PdNi7 (space group P2/m, No. 10), -1.5% biaxial strain in the (001) plane by MACE-MPA-0 (machine-learned potential) -> V/N 11.3 Å3/atom
L12 Ni3Ge (space group Pm-3m) by MACE-MPA-0 (machine-learned potential) -> V/N 11.4 Å3/atom